Simulation summary

According to PBE+D3(BJ), InGaAl2O6 in R3 (-2% biaxial strain in the (10-10) plane) has an effective mass of electrons of 0.29 m0.
According to GLLB-SC, GeSi3 in P3m1 (-2.4% biaxial strain in the (0001) plane) has an effective mass of electrons of 0.27 m0.
According to GGA-PBE, ferroelectric LiTaO3 in R3c has an effective mass of electrons of 1.05 m0.
According to PBEsol+D3(BJ), cotunnite-type CaF2 (-2% uniaxial strain along [010]) has an effective mass of electrons of 0.55 m0.
According to r2SCAN meta-GGA, NaBaHfBiO6 in P4/nmm (remark: doubtful) has an effective mass of electrons of 0.39 m0.
According to GLLB-SC, ordered Mg0.5Zn0.5O in Pm (+0.75% shear strain between [001] and [010]) has an effective mass of electrons of 0.34 m0.
According to r2SCAN meta-GGA, LaTiNO2 in Pmma has an effective mass of electrons of 0.50 m0.
According to GGA-PBEsol, PbAl2O4 in Ama2 has an effective mass of electrons of 0.97 m0.